Simulation summary

* Ru2Ag3Cu3 (C2/m, No. 12): vdW-DF2 average DOS within approximately ±0.4 eV of the Fermi level 0.748 states/eV per atom